α-Al2O3 (R-3c), Ag on Al's site, charge -1, spin 1/2, about C1 symmetry, nucleus: O with 3 Al at 1.81 to 1.95 Å and 1 Ag at 2.02 Å, 2.02 Å from the atom with the most spin / r²SCAN on HSE06 geometries (remark: in a test radical the isotropic part was over 25% off the all-electron value) / ¹⁷O A_iso: -59.6 MHz / ¹⁷O anisotropic HFCC A_aniso (A∥ = A_iso + 2A_aniso): -27.4 MHz
ferroelectric orthorhombic hafnium(IV) oxide, complex formed by an oxygen vacancy and carbon on the oxygen site, charge +3, spin 1/2, on the O site with 3 Hf at a mean 2.10 Å and the O site with 4 Hf at a mean 2.18 Å, about C1 symmetry, nucleus: O with 4 Hf at 2.12 to 2.32 Å, 2.77 Å from the atom with the most spin / r²SCAN on HSE06 geometries (remark: the electron may be partly the host's own; in a test radical the isotropic part was over 25% off the all-electron value) / ¹⁷O A_iso: -17.0 MHz / ¹⁷O anisotropic HFCC A_aniso (A∥ = A_iso + 2A_aniso): -5.20 MHz
m-zirconium(IV) oxide, technetium on the zirconium site, charge +1, spin 1, about C1 symmetry, nucleus: O with 1 Tc at 1.97 Å and 2 Zr at 2.13 to 2.17 Å, 1.97 Å from the atom with the most spin / PBEsol on HSE06 geometries / ¹⁷O A_iso: -0.04 MHz / ¹⁷O anisotropic HFCC A_aniso (A∥ = A_iso + 2A_aniso): -6.34 MHz / ¹⁷O quadrupole coupling constant: -4.39 MHz / atomic spin population (Voronoi partitioning): 0.131 electrons
HfSiO4 (I41/amd), P on Si's site next to a vacancy of Hf, charge 0, spin 1/2, about C1 symmetry, nucleus: O with 1 Si at 1.70 Å and 1 Hf at 2.36 Å, with the most spin / r²SCAN on HSE06 geometries (remark: this charge is never the stable one; in a test radical the isotropic part was over 25% off the all-electron value) / ¹⁷O A_iso: -87.9 MHz / ¹⁷O anisotropic HFCC A_aniso (A∥ = A_iso + 2A_aniso): -121 MHz
alpha-quartz silicon(IV) oxide (P3221, no. 154), complex formed by sodium in an interstitial position and boron on the silicon site, charge -1, spin 1/2, about C1 symmetry, nucleus: O with 2 Si at 1.62 to 1.63 Å, 3.26 Å from the atom with the most spin / HSE06 (remark: this charge is never the stable one) / ¹⁷O A_iso: -19.8 MHz / ¹⁷O anisotropic HFCC A_aniso (A∥ = A_iso + 2A_aniso): -2.69 MHz / ¹⁷O quadrupole coupling constant: -5.60 MHz / asymmetry parameter η: 0.19 / atomic spin population (Voronoi partitioning): 0.037 electrons / integrated s spin density inside the atomic PAW sphere: 0.002 electrons
HfZrO4 (hafnium zirconate) (Pc, no. 7), complex formed by a native oxygen interstitial and silicon on the hafnium site, polar orthorhombic phase, Hf and Zr in alternate (001) planes, charge -1, spin 1/2, about C1 symmetry, nucleus: O with 1 Si at 1.75 Å, 1 O at 1.98 Å and 2 Zr at 2.14 to 2.29 Å, part of the defect and with the most spin / DD-PBE0 on HSE06 geometries (remark: this charge is never the stable one) / ¹⁷O A_iso: -68.7 MHz / ¹⁷O anisotropic HFCC A_aniso (A∥ = A_iso + 2A_aniso): -80.9 MHz / atomic spin population (Voronoi partitioning): 0.478 electrons
monoclinic gallium sesquioxide, gold on the gallium site, charge +1, spin 1/2, on the Ga site with 6 O at a mean 2.00 Å, about C1 symmetry, nucleus: O with 2 Ga at 1.87 to 2.00 Å and 1 Au at 2.00 Å, 2.0 Å from the atom with the most spin / r²SCAN on HSE06 geometries (remark: in a test radical the isotropic part was over 25% off the all-electron value) / ¹⁷O A_iso: -14.8 MHz / ¹⁷O anisotropic HFCC A_aniso (A∥ = A_iso + 2A_aniso): -5.84 MHz